{"formula": "pentasulfane (H₂S₅)", "sg": "C2/c", "xc": "DD-RSH-CAM", "calculated DD-RSH-CAM minimum direct gap minus fundamental gap [eV]": 0.09}
{"formula": "Ga₂SnGeSe₆", "sg": "Fdd2", "xc": "DD-RSH-CAM with spin-orbit coupling", "calculated DD-RSH-CAM minimum direct gap minus fundamental gap [eV]": 0.00}
{"formula": "SiSeS", "sg": "P2₁/c", "xc": "DD-RSH-CAM with spin-orbit coupling", "calculated DD-RSH-CAM minimum direct gap minus fundamental gap [eV]": 0.09}
{"formula": "K4CdAs2", "sg": "R-3m", "xc": "DD-RSH-CAM with spin-orbit coupling", "calculated DD-RSH-CAM minimum direct gap minus fundamental gap [eV]": 0.02}